{"formula": "monoclinic HfO2", "sg": "P2_1/c", "case": "interstitial fluorine (F_i), net charge -1 e", "xc": "DFT-HSE06", "F–O distance to the 2nd nearest O atom [Å]": 2.31, "bond-stretching force constant between fluorine and its 2nd closest oxygen atom [eV/Å²]": 5.9, "distance between F and its 3rd closest O neighbor [Å]": 2.33, "F–O stretching force constant for the 3rd nearest O atom [eV/Å²]": 5.5, "distance between F and its 4th closest O neighbour [Å]": 2.42, "spring constant along the line from fluorine to the 4th closest oxygen atom [eV/Å²]": 4.5}